Calculations on thermal Ir ALD on Ir(100) using CpIr(CO)2 followed by H$_2$O (doses: 10 Pa for 2 s then 100 Pa for 10 s, with 5 s purges) with a mean-field microkinetic model on r²SCAN+rVV10//rev-vdW-DF2 (worse than guessing on published processes) (remark: this model missed its lab check; the precursor already loosens a ligand as it lands; the model has no sink for the precursor's carbon, so any that stays limits growth; self-limited growth) yield a net Ir growth per cycle (300 °C) of 3.5 atoms/nm² and a net Ir growth per cycle (400 °C) of 3.4 atoms/nm².